When monoclinic Al$_{2}$GaSe$_{6}$Sn (C2/c, #15) is calculated with r²SCAN+rVV10, the electron effective mass m* (in-plane) is 1.8 m_e, the density-of-states mass of conduction electrons is 2.0 m_e, the electron effective density of states (Nc) at 300 K is 6.8e+19 per cm³, the spacing of the two lowest conduction bands in the spin channel of the CBM is 0.04 eV, the m$_{h}$ is 2.8 m_e and the in-plane hole mass is 2.9 m_e. We ran r²SCAN+rVV10 on peretaite (CaSb$_{4}$O$_{4}$(SO$_{4}$)$_{2}$(OH)$_{2}$·2H$_{2}$O) and found that its electron effective mass m* (in-plane) is 0.86 m_e, its density-of-states mass of conduction electrons is 1.5 m_e, its electron effective density of states (Nc) at 300 K is 4.7e+19 per cm³, its splitting between the lowest and second-lowest conduction bands is 0.11 eV, its m$_{h}$ is 4.3 m_e and its in-plane hole mass is 2.9 m_e. We ran r²SCAN+rVV10 on MgICl (C2/m) and found that its electron effective mass m* (in-plane) is 0.44 m_e, its density-of-states mass of conduction electrons is 0.83 m_e, its electron effective density of states (Nc) at 300 K is 1.9e+19 per cm³, its splitting between the lowest and second-lowest conduction bands is 0.26 eV, its m$_{h}$ is 0.85 m_e and its in-plane hole mass is 0.58 m_e. When TaIrSe4 (Cm) is calculated with r²SCAN+rVV10, the electron effective mass m* (in-plane) is 0.41 m_e, the density-of-states mass of conduction electrons is 1.1 m_e, the electron effective density of states (Nc) at 300 K is 2.8e+19 per cm³, the splitting between the lowest and second-lowest conduction bands is 1.00 eV, the m$_{h}$ is 1.2 m_e and the in-plane hole mass is 1.5 m_e. We ran r²SCAN+rVV10 on LiH2PO2 (C2/m) and found that its electron effective mass m* (in-plane) is 0.82 m_e, its density-of-states mass of conduction electrons is 1.6 m_e, its electron effective density of states (Nc) at 300 K is 5e+19 per cm³, its splitting between the lowest and second-lowest conduction bands is 0.16 eV, its m$_{h}$ is 5.0 m_e and its in-plane hole mass is 4.9 m_e. When orthorhombic MnOSe (Pnma, #62) is calculated with r²SCAN+rVV10, the electron effective mass m* (in-plane) is 0.68 m_e, the density-of-states mass of conduction electrons is 1.9 m_e, the electron effective density of states (Nc) at 300 K is 6.6e+19 per cm³, the spacing of the two lowest conduction bands in the spin channel of the CBM is 0.03 eV, the m$_{h}$ is 0.54 m_e and the in-plane hole mass is 0.36 m_e. We ran r²SCAN+rVV10 on monoclinic KF·4H$_{2}$O (P2$_{1}$/c, #14) and found that its electron effective mass m* (in-plane) is 0.57 m_e, its density-of-states mass of conduction electrons is 0.57 m_e, its electron effective density of states (Nc) at 300 K is 1.1e+19 per cm³, its splitting between the lowest and second-lowest conduction bands is 0.69 eV, its density of states effective mass of holes is 27 m_e and its effective density of states in the valence band at 300 K is 3.5e+21 per cm³. We ran DFT (r2SCAN) on orthorhombic Cl$_{2}$NaO$_{4}$Sb$_{3}$ (Amm2, #38) and found that its electron effective mass m* (in-plane) is 0.46 m_e, its density-of-states mass of conduction electrons is 0.71 m_e, its electron effective density of states (Nc) at 300 K is 1.5e+19 per cm³, its splitting between the lowest and second-lowest conduction bands is 0.71 eV, its m$_{h}$ is 1.2 m_e and its in-plane hole mass is 0.93 m_e. When HgC4N2H4Br2 (C2/m) is calculated with r²SCAN+rVV10, the electron effective mass m* (in-plane) is 2.6 m_e, the density-of-states mass of conduction electrons is 1.8 m_e, the electron effective density of states (Nc) at 300 K is 6.1e+19 per cm³, the splitting between the lowest and second-lowest conduction bands is 0.76 eV, the m$_{h}$ is 1.3 m_e and the in-plane hole mass is 0.91 m_e. When C10H11NO8Zn (P21) is calculated with r²SCAN+rVV10, the electron effective mass m* (in-plane) is 1.6 m_e, the density-of-states mass of conduction electrons is 5.9 m_e, the electron effective density of states (Nc) at 300 K is 3.6e+20 per cm³, the splitting between the lowest and second-lowest conduction bands is 0.00 eV, the m$_{h}$ is 4.7 m_e and the in-plane hole mass is 3.4 m_e. When orthorhombic F$_{6}$PaRb (Cmme, #67) is calculated with r²SCAN+rVV10, the electron effective mass m* (in-plane) is 5.7 m_e, the density-of-states mass of conduction electrons is 15 m_e, the electron effective density of states (Nc) at 300 K is 1.5e+21 per cm³, the splitting between the lowest and second-lowest conduction bands is 0.17 eV, the m$_{h}$ is 7.2 m_e and the in-plane hole mass is 12 m_e. When monoclinic AlBr$_{4}$H (C2/c, #15) is calculated with r²SCAN+rVV10, the electron effective mass m* (in-plane) is 1.2 m_e, the density-of-states mass of conduction electrons is 2.9 m_e, the electron effective density of states (Nc) at 300 K is 1.2e+20 per cm³, the splitting between the lowest and second-lowest conduction bands is 0.12 eV, the m$_{h}$ is 2.1 m_e and the in-plane hole mass is 1.4 m_e. We ran r²SCAN+rVV10 on orthorhombic AuFO$_{2}$ (C222$_{1}$, #20) and found that its electron effective mass m* (in-plane) is 0.96 m_e, its density-of-states mass of conduction electrons is 1.6 m_e, its electron effective density of states (Nc) at 300 K is 5.1e+19 per cm³, its splitting between the lowest and second-lowest conduction bands is 0.23 eV, its m$_{h}$ is 2.0 m_e and its in-plane hole mass is 3.0 m_e. When monoclinic C$_{11}$H$_{11}$NO$_{5}$Zn (P2$_{1}$, #4) is calculated with r²SCAN+rVV10, the electron effective mass m* (in-plane) is 14 m_e, the density-of-states mass of conduction electrons is 16 m_e, the electron effective density of states (Nc) at 300 K is 1.5e+21 per cm³, the splitting between the lowest and second-lowest conduction bands is 0.00 eV, the m$_{h}$ is 10 m_e and the in-plane hole mass is 7.8 m_e. We ran r²SCAN+rVV10 on orthorhombic ordered W$_{0.5}$Mo$_{0.5}$S$_{2}$ (Amm2, #38) and found that its electron effective mass m* (in-plane) is 0.59 m_e, its density-of-states mass of conduction electrons is 1.7 m_e, its electron effective density of states (Nc) at 300 K is 5.4e+19 per cm³, its splitting between the lowest and second-lowest conduction bands is 0.16 eV, its m$_{h}$ is 0.77 m_e and its in-plane hole mass is 0.76 m_e. We ran r²SCAN+rVV10 on triclinic C14H8AgN3O3 (P-1, #2) and found that its electron effective mass m* (in-plane) is 2.2 m_e, its density-of-states mass of conduction electrons is 3.6 m_e, its electron effective density of states (Nc) at 300 K is 1.7e+20 per cm³, its splitting between the lowest and second-lowest conduction bands is 0.19 eV, its m$_{h}$ is 15 m_e and its in-plane hole mass is 14 m_e. When monoclinic Cl$_{5}$KMo (C2/c, #15) is calculated with r²SCAN+U+rVV10, the electron effective mass m* (in-plane) is 2.6 m_e, the density-of-states mass of conduction electrons is 9.8 m_e, the electron effective density of states (Nc) at 300 K is 7.7e+20 per cm³, the spacing of the two lowest conduction bands in the spin channel of the CBM is 0.00 eV, the m$_{h}$ is 16 m_e and the in-plane hole mass is 16 m_e. When triclinic O$_{4}$PuRb$_{5}$ (P$\bar{1}$, #2) is calculated with r²SCAN+rVV10, the electron effective mass m* (in-plane) is 0.81 m_e, the density-of-states mass of conduction electrons is 0.55 m_e, the electron effective density of states (Nc) at 300 K is 1e+19 per cm³, the spacing of the two lowest conduction bands in the spin channel of the CBM is 0.66 eV, the m$_{h}$ is 9.9 m_e and the in-plane hole mass is 13 m_e. We ran r²SCAN+rVV10 on monoclinic HfS$_{4}$Te (P2/m, #10) and found that its electron effective mass m* (in-plane) is 0.27 m_e, its density-of-states mass of conduction electrons is 0.72 m_e, its electron effective density of states (Nc) at 300 K is 1.5e+19 per cm³, its splitting between the lowest and second-lowest conduction bands is 0.24 eV, its m$_{h}$ is 0.32 m_e and its in-plane hole mass is 0.23 m_e. We ran r²SCAN+rVV10 on monoclinic Br$_{6}$CeSc$_{2}$ (C2/m, #12) and found that its electron effective mass m* (in-plane) is 1.3 m_e, its density-of-states mass of conduction electrons is 2.5 m_e, its electron effective density of states (Nc) at 300 K is 9.6e+19 per cm³, its spacing of the two lowest conduction bands in the spin channel of the CBM is 0.06 eV, its m$_{h}$ is 10 m_e and its in-plane hole mass is 7.6 m_e. We ran r²SCAN+rVV10 on BiInCl6 (C2) and found that its electron effective mass m* (in-plane) is 1.8 m_e, its density-of-states mass of conduction electrons is 2.5 m_e, its electron effective density of states (Nc) at 300 K is 1e+20 per cm³, its splitting between the lowest and second-lowest conduction bands is 0.23 eV, its m$_{h}$ is 3.3 m_e and its in-plane hole mass is 3.5 m_e. When K(NH3)2I (C2/c) is calculated with r²SCAN+rVV10, the electron effective mass m* (in-plane) is 0.40 m_e, the density-of-states mass of conduction electrons is 0.39 m_e, the electron effective density of states (Nc) at 300 K is 6.2e+18 per cm³, the splitting between the lowest and second-lowest conduction bands is 1.77 eV, the m$_{h}$ is 3.9 m_e and the in-plane hole mass is 10 m_e. We ran r²SCAN+U+rVV10 on monoclinic Cl$_{3}$InMn (C2/m, #12) and found that its electron effective mass m* (in-plane) is 0.68 m_e, its density-of-states mass of conduction electrons is 3.6 m_e, its electron effective density of states (Nc) at 300 K is 1.7e+20 per cm³, its spacing of the two lowest conduction bands in the spin channel of the CBM is 0.00 eV, its m$_{h}$ is 4.5 m_e and its in-plane hole mass is 3.5 m_e. We ran r²SCAN+rVV10 on orthorhombic Br$_{4}$Gd$_{3}$NpO$_{4}$ (Amm2, #38) and found that its electron effective mass m* (in-plane) is 3.6 m_e, its density-of-states mass of conduction electrons is 3.4 m_e, its electron effective density of states (Nc) at 300 K is 1.6e+20 per cm³, its spacing of the two lowest conduction bands in the spin channel of the CBM is 0.04 eV, its density of states effective mass of holes is 20 m_e and its effective density of states in the valence band at 300 K is 2.2e+21 per cm³.